At the HISS level, a silicon dangling bond back-bonded to three silicon atoms near the interface of SiO2 with Si(001) (model #3) (0.8 Å into the Si from interface 2, total charge +1, reaction: Si-H + H in a bond of the channel → bare Si + H2) (remark: one path at one site in one model; the H2 is bound to the site; the same calculation in HSE06 missed its lab check) shows an energy of the transition state relative to the neutral dangling bond alone, H2 in the gas and a hole at the valence edge of Si of 0.40 eV and an energy of the final state relative to the neutral dangling bond alone, H2 in the gas and a hole at the valence edge of Si of -0.04 eV.